Computed values

When InGaZnO4 (R3m) with Pb on 6.25% of the Zn sites (7.7×10²⁰ cm⁻³) (crystal with Ga and Zn in separate layers, periodic array of neutral dopants, at the undoped r2SCAN lattice, site symmetry m, no spin-orbit coupling) is calculated with LAK on r2SCAN geometries (remark: not checked against measurements), the computed intrinsic band gap of the host material is 1.978 eV and the computed HOMO–LUMO gap of the doped supercell over the sampled k-points is 1.087 eV.

When cubic SiC (3C, F-43m) with 3.12% of the carbon atoms replaced by manganese (1.5×10²¹ cm⁻³) (neutral dopant superlattice, lattice fixed at the undoped r2SCAN value, Cs site, without SOC) is calculated with HSE06 on r2SCAN geometries (remark: not checked against measurements), the computed intrinsic band gap of the host material is 2.223 eV.